Calculated properties

SrHF (space group F-43m) by DFT (r2SCAN) => V/N 16.3 Å³/atom
CTeO₅ (space group No. 14) by r2SCAN+rVV10 => V/N 14.8 Å³/atom